First-principles data

Formula & Functional & Excess of the least direct gap over the band gap by DD-r2SCANH [eV] \\
\hline
trigonal F$_{6}$Li$_{2}$Zr & DD-r2SCANH with spin-orbit coupling & 0.11 \\